ordered Ge0.375Si0.625 in Amm2, No. 38, -1.6% strain applied along the [010] axis by r2SCAN meta-GGA → lowest optical-branch frequency at the BZ center (negative for an imaginary mode) 80.28 cm^-1